Calculated properties

rev-vdW-DF2 gives MoCl₅(ads) → MoCl₄(ads) + Cl(ads) on tetragonal MoSi₂(112) (Si termination, Cl precoverage 6.5 nm⁻²) (1.24 nm² cell) (remark: the barrier may be far too high, as the path may not begin at the reactant's lowest pose; the saddle has no imaginary mode on a rigid slab; the surface itself rearranges; the layer rearranges into a higher form than its reference, and a lower one may exist; may include a further rebuilding of the surface; the saddle is mainly another motion than the bond's breaking; further bonds break past the saddle) a transition-state Mo–Cl bond length for the bond being broken of 3.84 angstrom, a Q_ads^TS (Bader, net) of -2.02 e and a ZPVE correction to the forward barrier height of 0.02 eV.